Ga3P2As [I-4m2], -2% biaxial strain in the (001) plane by PBEsol+D3+SOC => calculated bandgap 1.10 eV
Hf2ZrS2Se4 [C2/m, #12], -2% biaxial strain in the (001) plane by HSE06+D3(BJ) => calculated direct gap E_g,dir 1.029 eV, energy relative to the unstrained structure 5.580 meV atom⁻¹, mean in-plane normal stress in the tension-positive convention -2.044 GPa
Ag2HgSiS4 [I-42m] by PBEsol (remark: without LO-TO splitting) => highest-frequency Γ mode without LO–TO splitting 496 cm^-1
MgHfIrAl [F-43m, #216], on the lattice of MgHfIrGa by PBEsol => density of states N(E) averaged over approximately E_F ± 0.2 eV 0.211 states/eV per atom, average band velocity magnitude at E_F 3.133 10⁵ m/s